Q: What does r²SCAN give for a Zn atom (neighbours O at 1.90, 1.96 and 1.99 Å; nearest metal Zn at 2.64 Å; 1.96 Å from the defect) at an O vacancy (charge +1; the missing O was bonded to 4 Zn; nearest metals Zn at 1.9 Å, Zn at 2.0 Å, Zn at 2.8 Å, Zn at 2.9 Å and Zn at 3.2 Å) in amorphous In-Ga-Zn oxide (In:Ga:Zn = 1:3:6) (remark: a learned potential made the glass; this form is never the stable one in HSE06)?
A: The s contribution to the local spin moment in the PAW sphere is 0.053 electrons, the np↑ − np↓ within the atomic PAW sphere is 0.049 electrons and the d-orbital spin population in the atom's PAW sphere is 0.012 electrons.

Task: estimate the r²SCAN result for Al2O3 (R-3c, No. 167) (corundum-type structure, in shear on (01-12) along [0-111], other stresses relaxed).
Answer: relative volume change at 18.4% shear strain 2.5 %, relative volume change at 18.8% shear strain 3.0 %, relative volume change at 19.2% shear strain 7.2 % and relative volume change at 21% shear strain 9.5 %

Q: What does r²SCAN+rVV10 give for the reaction MoOCl4 → MoOCl3* + Cl* at a full inhibitor layer of butanal (bound by butanal → C4H7O* + ½ H2; 5.9 per nm²) on clean (110) facet of Mo (1.54 nm² cell) (remark: an unconfirmed saddle; the inhibitors move aside, over an unknown barrier)?
A: The Bader charge of the reacting Cl atom at the transition state is -0.66 e.

Q: What does HSE06 on r²SCAN geometries give for an In atom (bonded to 6 O; 3.43 Å from the defect) at interstitial H (charge -1; as a hydroxyl; nearest metals In at 2.7 Å, In at 2.7 Å, In at 2.9 Å, In at 3.1 Å and Zn at 3.1 Å) in amorphous InZnO_x (In/Zn = 1/1) (remark: such values missed their lab check, which had only other elements; a learned potential made the glass; it may ionize in a larger cell; metals trap two of the electrons, and in HSE06 such forms are almost never as stable as charge +1; includes a lasting rearrangement of the glass)?
A: The C_Q(¹¹⁵In) is 157 MHz.

Task: estimate the LC-ωPBE-D3(BJ)/SMD//B3LYP-D4 result for the reaction of Si(NH2)(OH)2-NHSiH3 (SiN cluster model) with liquid water to break the Si-N bond (3 further explicit waters, in pure water, associative path) (remark: this method missed its lab check; ωB97M-V's Si-N barriers are far below those from measured etch rates).
Answer: effective activation Gibbs energy at 25 °C (maximum rise above the lowest preceding minimum, reactants included) 44.5 kJ mol⁻¹ and log10 of the per-bond transition state theory rate in s⁻¹ at 25 °C in pure H2O 5.0

Q: What does PBEsol ΔSCF on r²SCAN+rVV10 geometries give for an F atom (bonded to Ta of the surface; one of 2 alike) of reacted octafluorocyclobutane (split into C4F6 (on Ta) and 2 × F (on Ta)) on distorted, bare (100) slab of cubic TaN (coverage 0.65 per nm²) (remark: its lab check passed, but had no case like this; the thin slab distorts; the surface is metastable, as it has a lower form; the slab is probably too thin, so it may be 0.4 eV off; other products may be lower)?
A: The binding energy of the F 1s photoemission line (zero at the Fermi level, calibrated using one measured line) is 684.37 eV.

Q: What does r²SCAN+rVV10 give for a lone molybdenum adatom on a pseudomorphic Rh monolayer film on Cu(111) (remark: not checked against measurements; the program warned about an electronic state; the slab's magnetism may be an artefact; the added element's arrangement is assumed)?
A: The activation energy for adatom hopping along the easiest direction is 0.297 eV.

Task: estimate the CCSD(T)//PBE0-D3(BJ) result for the gas-phase reaction Al(iPr-amd)Cl2 → AlHCl2 + CH3CH(CH3)NC(CH3)NC(CH3)CH3 (iPr-amd: N,N'-diisopropylacetamidinate) (remark: the same calculation in ωB97M-V missed its lab check on main-group barriers; the saddle lies below the separated products; a bond opens before this saddle, over an unknown barrier).
Answer: activation enthalpy of an individual reaction step at 298 K 191.3 kJ mol⁻¹

Q: What does RPBE//r²SCAN+rVV10 give for the reaction C11H19O2* + H2O → Hthd + OH* at a full inhibitor layer of 2,2,6,6-tetramethyl-3,5-heptanedione (enol) (bound by Hthd → C11H19O2* + ½ H2; 1.3 per nm²) on clean (110) facet of W (1.48 nm² cell) (remark: r2SCAN+rVV10 missed its lab check on layers' densities and losses; a higher saddle may lie on the way)?
A: The barrier height measured from the adsorbed state is 0.72 eV and the apparent barrier (transition state vs. separated reactants) is 0.72 eV.

Task: estimate the LAK on r²SCAN geometries result for an O atom (bonded to 2 In and 1 Ga; 2.56 Å from the defect) at an O vacancy holding two H (charge 0; as two H on metals; the missing O was bonded to 1 In, 1 Ga and 2 Zn; nearest metals In at 1.9 Å, Ga at 2.0 Å, Zn at 2.1 Å, Zn at 2.2 Å and Zn at 3.6 Å) in amorphous indium gallium zinc oxide with an atomic ratio of In:Ga:Zn = 2:1:1 (remark: such values missed their lab check; a learned potential made the glass; the sign means little, as η is near 1).
Answer: ¹⁷O C_Q 3.68 MHz

Q: What does r²SCAN+rVV10//rev-vdW-DF2 give for H abstraction from NH3* forming NH2* and H* on Ru(0001) functionalized with 2.5 acac per nm² (1.59 nm² cell, acac: acetylacetonate) (remark: not checked against measurements)?
A: The reaction energy relative to isolated adsorbed species, without coadsorbate interactions is -0.04 eV.

Task: estimate the rev-vdW-DF2 result for CH3C(C)CH2/Al3Ta(110) (Al-terminated) (remark: this method missed its lab check).
Answer: formation energy relative to CH4(g) and H2(g) 4.06 eV